gaseous SiHFI2, name: fluorodiiodosilane
functional: ωB97X-D3(BJ)
I-Si-I angle: 111 degrees